YSc2In3S6 (space group C2/m) by DFT-r2SCAN => atomic volume 23.7 Å3/atom
HfRhPtAu (space group Pmmm) by DFT-PBEsol => ΔE$_{f}$ -0.84 eV/atom